compound	symmetry	case	theory	remark	result
Al3Hf	I4/mmm	free-standing (112) nanofilm (thickness 0.7 nm), D0₂₂ structure, 3 atomic layers, 300 K, current along [11-1]	PBEsol + non-self-consistent spin-orbit coupling on rescaled r2SCAN geometries	not checked against measurements	ballistic conductance per unit width G/W 3.87 G₀/nm; ballistic conductance per unit area 0.426 ×10¹⁵ S/m²; ballistic conductance per unit area relative to bulk 0.888; conductivity relative to bulk at the same constant relaxation time 0.441
Ni	Fm-3m	free-standing 1.8 nm thick (111) film, 9 atomic layers, 300 K, current along [1-21]	GGA-PBEsol	not checked against measurements	ballistic conductance per unit width G/W 35.7 G₀/nm; ballistic conductance per unit area 1.54 ×10¹⁵ S/m²; ballistic conductance per unit area relative to bulk 0.810; conductivity relative to bulk at the same constant relaxation time 0.812; relative contribution of the majority spin channel to the total ballistic conductance 32 %
Al3Ir	P63/mmc	free-standing (11-20) nanofilm (thickness 0.43 nm), 2 atomic layers thick, [1-100] transport direction, T = 300 K	PBEsol + non-self-consistent spin-orbit coupling on rescaled r2SCAN geometries	not checked against measurements	ballistic conductance per unit width G/W 2.38 G₀/nm; ballistic conductance per unit area 0.432 ×10¹⁵ S/m²; ballistic conductance per unit area relative to bulk 1.66; conductivity relative to bulk at the same constant relaxation time 1.01
Au	Fm-3m	free-standing (111) nanofilm (thickness 0.71 nm), thickness: 3 atomic layers, top-side adsorbate: ordered O at 6.8 atoms/nm², temperature: 300 K, transport direction: [10-1]	PBEsol on rescaled r2SCAN geometries	not checked against measurements; partly reconstructed from the ideal cut	ballistic conductance per unit width G/W 4.67 G₀/nm; ballistic conductance per unit area 0.512 ×10¹⁵ S/m²; ballistic conductance per unit area relative to bulk 0.558; conductivity relative to bulk at the same constant relaxation time 0.399; ballistic conductance relative to the clean film along the same crystal direction 0.513
TiSi2	Cmcm	free-standing (010) nanofilm (thickness 2.93 nm), atomic layers: 21, termination: Si on Ti (both faces), unrelaxed first interlayer spacing: 1.99 Å, temperature: 300 K, current direction: [001]	RPBE on rescaled r2SCAN geometries	not checked against measurements	width-normalized ballistic conductance at ΔEF = -0.2 eV 16.8 G₀/nm; width-normalized ballistic conductance at ΔEF = -0.1 eV 16.6 G₀/nm; width-normalized ballistic conductance at ΔEF = +0.1 eV 15.4 G₀/nm; width-normalized ballistic conductance at ΔEF = +0.2 eV 15.9 G₀/nm
W	Im-3m	free-standing (110) nanofilm (thickness 1.12 nm), thickness: 5 atomic layers, top-side adsorbate: ordered Cl at 7 atoms/nm², temperature: 300 K, transport direction: [001]	PBEsol on rescaled r2SCAN geometries	not checked against measurements; the adsorbed atoms are so close that they probably repel and overlap	ballistic conductance per unit width G/W 12.1 G₀/nm; ballistic conductance per unit area 0.837 ×10¹⁵ S/m²; ballistic conductance per unit area relative to bulk 0.846; conductivity relative to bulk at the same constant relaxation time 0.587; ballistic conductance relative to the clean film along the same crystal direction 0.652
Ni2Si	Pnma	free-standing (001) nanofilm (thickness 1.75 nm), atomic layers: 30, termination: Ni on Si (both faces), unrelaxed first interlayer spacing: 0.64 Å, temperature: 300 K, current direction: [010]	PBEsol on rescaled r2SCAN geometries	not checked against measurements	width-normalized ballistic conductance at ΔEF = -0.2 eV 10.8 G₀/nm; width-normalized ballistic conductance at ΔEF = -0.1 eV 11.8 G₀/nm; width-normalized ballistic conductance at ΔEF = +0.1 eV 13.2 G₀/nm; width-normalized ballistic conductance at ΔEF = +0.2 eV 15.3 G₀/nm
Al2Sc	Fd-3m	free-standing 2.84 nm thick (111) film, 25 atomic layers, both faces Al-terminated and cut 1.64 Å above the next Sc layer, 300 K, current along [1-21]	RPBE on rescaled r2SCAN geometries	not checked against measurements	width-normalized ballistic conductance at ΔEF = -0.2 eV 17.5 G₀/nm; width-normalized ballistic conductance at ΔEF = -0.1 eV 17.8 G₀/nm; width-normalized ballistic conductance at ΔEF = +0.1 eV 13.2 G₀/nm; width-normalized ballistic conductance at ΔEF = +0.2 eV 11.7 G₀/nm
Pt	Fm-3m	free-standing (111) nanofilm (thickness 0.68 nm), thickness: 3 atomic layers, top-side adsorbate: ordered N at 7.5 atoms/nm², temperature: 300 K, transport direction: [10-1]	GGA-PBEsol	not checked against measurements; the adsorbed layer is unstable against desorbing as molecules	width-normalized ballistic conductance at ΔEF = -0.2 eV 10.3 G₀/nm; width-normalized ballistic conductance at ΔEF = -0.1 eV 9.99 G₀/nm; width-normalized ballistic conductance at ΔEF = +0.1 eV 7.79 G₀/nm; width-normalized ballistic conductance at ΔEF = +0.2 eV 7.52 G₀/nm
NbAs	I41md	free-standing (112) nanofilm (thickness 0.68 nm), thickness: 6 atomic layers, non-equivalent faces, top termination: Nb, top-side adsorbate: Cl (ordered, 3.2 atoms/nm²), T = 300 K, J ∥ [1-10]	RPBE on rescaled r2SCAN geometries	not checked against measurements; functionals differ widely on its moments; very sensitive to the Fermi level	ballistic conductance per unit width G/W 1.15 G₀/nm; ballistic conductance per unit area 0.130 ×10¹⁵ S/m²; ballistic conductance per unit area relative to bulk 2.16; conductivity relative to bulk at the same constant relaxation time 0.758; relative contribution of the majority spin channel to the total ballistic conductance 52 %
Pt2Si	I4/mmm	free-standing (112) nanofilm (thickness 0.61 nm), 3 atomic layers thick, [1-10] transport direction, T = 300 K	r²SCAN	not checked against measurements	ballistic conductance per unit width G/W 2.27 G₀/nm; ballistic conductance per unit area 0.288 ×10¹⁵ S/m²; ballistic conductance per unit area relative to bulk 0.533; conductivity relative to bulk at the same constant relaxation time 0.289
NbP	I41md	free-standing 0.67 nm thick (100) film, 4 atomic layers, with 2.6 H atoms/nm² adsorbed in an ordered layer on the top face, 300 K, current along [010]	PBEsol + non-self-consistent spin-orbit coupling on rescaled r2SCAN geometries	not checked against measurements	width-normalized ballistic conductance at ΔEF = -0.2 eV 3.56 G₀/nm; width-normalized ballistic conductance at ΔEF = -0.1 eV 3.35 G₀/nm; width-normalized ballistic conductance at ΔEF = +0.1 eV 3.69 G₀/nm; width-normalized ballistic conductance at ΔEF = +0.2 eV 2.34 G₀/nm
OsAl	Pm-3m	free-standing 0.64 nm thick (110) film, 3 atomic layers, 300 K, current along [1-10]	RPBE on rescaled r2SCAN geometries	not checked against measurements	ballistic conductance per unit width G/W 8.57 G₀/nm; ballistic conductance per unit area 1.03 ×10¹⁵ S/m²; ballistic conductance per unit area relative to bulk 0.775; conductivity relative to bulk at the same constant relaxation time 0.552
Cu3Al	Pmmn	free-standing (100) nanofilm (thickness 0.42 nm), 2 atomic planes, setting with b longer than a, at 300 K, conduction along [010]	RPBE on rescaled r2SCAN geometries	not checked against measurements	ballistic conductance per unit width G/W 6.05 G₀/nm; ballistic conductance per unit area 1.09 ×10¹⁵ S/m²; ballistic conductance per unit area relative to bulk 1.15; conductivity relative to bulk at the same constant relaxation time 1.02
Nb	Im-3m	free-standing 1.17 nm thick (110) film, 5 atomic layers, with 6.4 N atoms/nm² adsorbed in an ordered layer on the top face, 300 K, current along [001]	r²SCAN	not checked against measurements; magnetic here, unlike the bulk, perhaps spuriously; functionals differ widely on its moments	ballistic conductance per unit width G/W 18.3 G₀/nm; ballistic conductance per unit area 1.21 ×10¹⁵ S/m²; ballistic conductance per unit area relative to bulk 0.635; conductivity relative to bulk at the same constant relaxation time 0.504; relative contribution of the majority spin channel to the total ballistic conductance 52 %; ballistic conductance relative to the clean film along the same crystal direction 0.739
TaP	I41md	free-standing 2.85 nm thick (001) film, 20 atomic layers, unlike faces with the top one Ta-terminated, 300 K, current along the more conductive in-plane <100> axis	PBEsol on rescaled r2SCAN geometries	not checked against measurements; functionals differ widely on its moments	ballistic conductance per unit width G/W 12.7 G₀/nm; ballistic conductance per unit area 0.346 ×10¹⁵ S/m²; ballistic conductance per unit area relative to bulk 6.79; conductivity relative to bulk at the same constant relaxation time 4.85
IrSi	Pnma	free-standing (001) nanofilm (thickness 3.14 nm), atomic layers: 40, termination: Si on Ir (both faces), unrelaxed first interlayer spacing: 0.89 Å, temperature: 300 K, current direction: [100]	r²SCAN	not checked against measurements	width-normalized ballistic conductance at ΔEF = -0.2 eV 7.59 G₀/nm; width-normalized ballistic conductance at ΔEF = -0.1 eV 6.39 G₀/nm; width-normalized ballistic conductance at ΔEF = +0.1 eV 5.37 G₀/nm; width-normalized ballistic conductance at ΔEF = +0.2 eV 5.57 G₀/nm
AuAl2	Fm-3m	free-standing 0.42 nm thick (110) film, 2 atomic layers, 300 K, current along [1-10]	RPBE on rescaled r2SCAN geometries	not checked against measurements	ballistic conductance per unit width G/W 3.32 G₀/nm; ballistic conductance per unit area 0.598 ×10¹⁵ S/m²; ballistic conductance per unit area relative to bulk 0.856; conductivity relative to bulk at the same constant relaxation time 0.657
HfSi2	Cmcm	free-standing (110) nanofilm (thickness 0.47 nm), 8 atomic planes, both surfaces truncated at the Si plane 0.38 Å above the next Si plane, current in the [001] direction at 300 K	PBEsol on rescaled r2SCAN geometries	not checked against measurements	width-normalized ballistic conductance at ΔEF = -0.2 eV 3.73 G₀/nm; width-normalized ballistic conductance at ΔEF = -0.1 eV 3.99 G₀/nm; width-normalized ballistic conductance at ΔEF = +0.1 eV 5.12 G₀/nm; width-normalized ballistic conductance at ΔEF = +0.2 eV 5.02 G₀/nm
PtAl	P213	free-standing 0.73 nm thick (100) film, 6 atomic layers, both faces Al/Pt-terminated and cut 0.92 Å above the next Al/Pt layer, with 4.2 O atoms/nm² adsorbed in an ordered layer on the top face, 300 K, current along the less conductive in-plane <100> axis	RPBE on rescaled r2SCAN geometries	not checked against measurements	ballistic conductance per unit width G/W 3.00 G₀/nm; ballistic conductance per unit area 0.313 ×10¹⁵ S/m²; ballistic conductance per unit area relative to bulk 1.35; conductivity relative to bulk at the same constant relaxation time 0.787; ballistic conductance relative to the clean film along the same crystal direction 0.640
Al3Ti	I4/mmm	free-standing 2.28 nm thick (112) film, D022 structure, 10 atomic layers, 300 K, current along [1-10]	RPBE on rescaled r2SCAN geometries	not checked against measurements; functionals differ widely on its moments	ballistic conductance per unit width G/W 8.88 G₀/nm; ballistic conductance per unit area 0.297 ×10¹⁵ S/m²; ballistic conductance per unit area relative to bulk 0.621; conductivity relative to bulk at the same constant relaxation time 0.360
NiSi	Pnma	free-standing (010) nanofilm (thickness 3 nm), thickness: 18 atomic layers, top-side adsorbate: ordered N at 3.5 atoms/nm², temperature: 300 K, transport direction: [001]	RPBE on rescaled r2SCAN geometries	not checked against measurements	width-normalized ballistic conductance at ΔEF = -0.2 eV 12.9 G₀/nm; width-normalized ballistic conductance at ΔEF = -0.1 eV 13.4 G₀/nm; width-normalized ballistic conductance at ΔEF = +0.1 eV 13.7 G₀/nm; width-normalized ballistic conductance at ΔEF = +0.2 eV 14.5 G₀/nm
TaSi2	P6222	free-standing (0001) nanofilm (thickness 1.31 nm), 6 atomic layers thick, [11-20] transport direction, T = 300 K	RPBE on rescaled r2SCAN geometries	not checked against measurements	ballistic conductance per unit width G/W 9.97 G₀/nm; ballistic conductance per unit area 0.583 ×10¹⁵ S/m²; ballistic conductance per unit area relative to bulk 1.58; conductivity relative to bulk at the same constant relaxation time 1.25
Pd2Si	P-62m	free-standing (0001) nanofilm (thickness 0.19 nm), 1-atomic-layer film, top and bottom Pd/Si-terminated, cut placed 1.75 Å above the next Pd/Si plane, 300 K, transport direction [1-100]	RPBE on rescaled r2SCAN geometries	not checked against measurements	ballistic conductance per unit width G/W 3.12 G₀/nm; ballistic conductance per unit area 1.22 ×10¹⁵ S/m²; ballistic conductance per unit area relative to bulk 3.45; conductivity relative to bulk at the same constant relaxation time 4.07